clean TiN(100), surface Ti atom (bonded to H and 5 N; 0.1 Å above the adsorbate-free surface's top heavy atom) beside reacted EtCOOH (split into C3H5O2 (on Ti) and H (on Ti)), surface coverage 0.86 nm⁻²; r²SCAN ΔSCF on r²SCAN+rVV10 geometries (remark: its lab check passed, but had no case like this; other products may be lower); XPS chemical shift of Ti 2p3/2 from the substrate component: 0.30 eV; initial-state term of ΔE_B(Ti 2p3/2) relative to the substrate line: 0.22 eV; Ti 2p3/2 final-state shift vs. the substrate line: 0.08 eV
bare C54-TiSi2(001), surface Ti atom (bonded to 8 Si, and to N of the adsorbate; level with the adsorbate-free surface's top heavy atom) beside intact adsorbed pyrrole, coverage 0.64 per nm²; PBEsol ΔSCF on r²SCAN+rVV10 geometries (remark: its lab check passed, but had no case like this; the thin slab distorts; the surface is metastable, as it has a lower form); XPS chemical shift of Ti 2p3/2 from the substrate component: 0.50 eV